PBEsol+DMFT predicts that Y3RuZn2 (P4/mmm) has a largest persistent d-electron local moment in the paramagnet of 0.057 μ_B, a maximum short-time (τ = 0) d-shell moment of 1.441 μ_B and a quasi-particle mass in units of the bare band mass of 1.023. PBEsol+DMFT gives CrMn2Pt (P4/mmm) a largest persistent d-electron local moment in the paramagnet of 1.574 μ_B, a maximum short-time (τ = 0) d-shell moment of 2.564 μ_B and a quasi-particle mass in units of the bare band mass of 3.157. PBEsol+DMFT predicts that MoW2Co (Ama2) has a largest persistent d-electron local moment in the paramagnet of 0.477 μ_B, a maximum short-time (τ = 0) d-shell moment of 1.745 μ_B and a quasi-particle mass in units of the bare band mass of 1.357. PBEsol+DMFT predicts that L12 VRh3 (uniaxially strained by +0.75% along [111]) has a largest persistent d-electron local moment in the paramagnet of 0.140 μ_B, a maximum short-time (τ = 0) d-shell moment of 1.861 μ_B and a quasi-particle mass in units of the bare band mass of 1.204. PBEsol+DMFT predicts that VTl2F4 (I4/mmm) (biaxially strained by +1.6% in the (001) plane) has a largest persistent d-electron local moment in the paramagnet of 2.957 μ_B and a maximum short-time (τ = 0) d-shell moment of 2.998 μ_B. PBEsol+DMFT gives ZrCo2P2 (P-3m1) a largest persistent d-electron local moment in the paramagnet of 0.142 μ_B, a maximum short-time (τ = 0) d-shell moment of 1.384 μ_B and a quasi-particle mass in units of the bare band mass of 1.230. PBEsol+DMFT gives ZnV2O6 (C2) (+1.5% biaxial strain in the (100) plane, other dimensions held) a largest persistent d-electron local moment in the paramagnet of 0.045 μ_B and a maximum short-time (τ = 0) d-shell moment of 1.468 μ_B. PBEsol+DMFT predicts that V2S3 (R-3c) has a largest persistent d-electron local moment in the paramagnet of 0.803 μ_B, a maximum short-time (τ = 0) d-shell moment of 2.008 μ_B and a quasi-particle mass in units of the bare band mass of 2.015.